Calculated properties

Crystal & Space group & System & Method & Remark & Result \\
\hline
Cu$_{2}$La$_{5}$Ni$_{5}$ & C2/m, no. 12 & - & DFT-PBEsol & - & electronic DOS in a window of about ±0.4 eV centered on the Fermi energy 0.690 states/eV per atom \\
(10-11) Cu$_{2}$MgZn$_{4}$ surface & R-3m, no. 166 & 10.8 Å thick layer & DFT-HSE06 & doubtful: it includes the strain energy of another functional's geometry & surface formation energy 0.94 J/m2 \\